Calculated properties

| crystal | case | method | remark | core-level N 1s binding energy (from the vacuum level of the adsorbate-free surface, calibrated to one measured line) [eV] | core-level N 1s binding-energy shift (relative to the substrate's own line) [eV] |
|---|---|---|---|---|---|
| β-Si3N4(0001) with 6.0 NH2 and 6.0 NH per nm² | surface N atom (bonded to 2 H and Si, and to Zr of the adsorbate; 0.1 Å above the adsorbate-free surface's top heavy atom) beside the adsorbed product of the step N-Zr(NEtMe)3* + NH3 → N-Zr(NH2)(NEtMe)2* + HNEtMe (earlier: Zr(NEtMe)4 binds at N-H and loses NEtMe as HNEtMe), coverage 0.67 per nm² | PBEsol ΔSCF on r2SCAN+rVV10 geometries | its lab check passed, but had no case like this; the product may have lower forms | 402.51 | 1.96 |